amorphous SiO2 with 4.1 OH/nm², reaction O-SiH2(NEt2)* + H2O → O-SiH2(OH)* + HNEt2 (co-reactant's ligand exchange; following O-H* + SiH2(NEt2)2 → O-SiH2(NEt2)* + HNEt2; the grafted Si is bonded to one O of the surface), 1.45 nm² supercell / r2SCAN+rVV10 (remark: one patch of a glass that a learned potential made) / ZPE correction to the adsorption energy of the unreacted adsorbed state 0.11 eV / ZPE correction to the reaction energy, separated reactants → separated products 0.09 eV